First-principles data

formula  case  method  remark  result
cation-substituted wurtzite AlN with 25 Mg and 25 Hf atoms per 100 cation sites and the dopants filling neighboring c-plane layers one at a time  stress-free, Al24Mg12Hf12N48 cell, single domain  r2SCAN+rVV10  not checked against measurements  e33 piezoelectric coefficient 1.50 C/m²; e31 piezoelectric coefficient -0.49 C/m²; e15 piezoelectric coefficient -0.41 C/m²; effective e31 of a clamped film -1.23 C/m²
polar orthorhombic (Pca21) HfO2 with Ca on 6.25% of the cation sites and Nb on 12.5% of the cation sites  stress-free, one quasi-random Hf26Nb4Ca2O64 cell, single domain, axis 1 the long one and 3 along the polarization as counted from fluorite  LDA  not checked against measurements; linear only in small strains  e33 piezoelectric coefficient -1.21 C/m²; e31 piezoelectric coefficient -1.35 C/m²; e32 piezoelectric coefficient -1.37 C/m²; e15 piezoelectric coefficient -0.08 C/m²; e24 piezoelectric coefficient 0.94 C/m²
HfO2:Ag (Pca2₁, 6.25% cation-site substitution, 4.69% of O sites vacant for charge balance)  stress-free, one quasi-random Hf30Ag2O61 cell, single domain, axis 1 the long one and 3 along the polarization as counted from fluorite  LDA  not checked against measurements  e33 piezoelectric coefficient -0.76 C/m²; e31 piezoelectric coefficient 0.94 C/m²; e32 piezoelectric coefficient -1.18 C/m²; e15 piezoelectric coefficient 0.64 C/m²; e24 piezoelectric coefficient 1.12 C/m²
polar orthorhombic (Pca21) Hf0.5Zr0.5O2 with Mg on 3.12% of the cation sites, compensating vacancies on 1.56% of the O sites and uncompensated vacancies on 1.56% of the O sites  stress-free, one quasi-random Zr16Hf15MgO62 cell, single domain, axis 1 the long one and 3 along the polarization as counted from fluorite  r2SCAN  not checked against measurements  e33 piezoelectric coefficient -1.04 C/m²; e31 piezoelectric coefficient -1.16 C/m²; e32 piezoelectric coefficient -1.30 C/m²; e15 piezoelectric coefficient -0.08 C/m²; e24 piezoelectric coefficient 0.90 C/m²
ZrO2:(Al,H) in the polar Pca2₁ phase, 3.12% cation-site Al and 1.56% anion-site H  stress-free, one quasi-random Zr31AlO63H cell, single domain, axis 1 the long one and 3 along the polarization as counted from fluorite  r2SCAN+rVV10  not checked against measurements  e33 piezoelectric coefficient -1.82 C/m²; e31 piezoelectric coefficient -1.75 C/m²; e32 piezoelectric coefficient -1.93 C/m²; e15 piezoelectric coefficient -0.28 C/m²; e24 piezoelectric coefficient 0.74 C/m²
polar orthorhombic (Pca21) Hf0.75Zr0.25O2 with Ca on 3.12% of the cation sites and compensating vacancies on 1.56% of the O sites  stress-free, one quasi-random Hf23Zr8CaO63 cell, single domain, axis 1 the long one and 3 along the polarization as counted from fluorite  HSE06  not checked against measurements  e33 piezoelectric coefficient -1.17 C/m²; e31 piezoelectric coefficient -1.61 C/m²; e32 piezoelectric coefficient -1.45 C/m²; e15 piezoelectric coefficient -0.27 C/m²; e24 piezoelectric coefficient 0.52 C/m²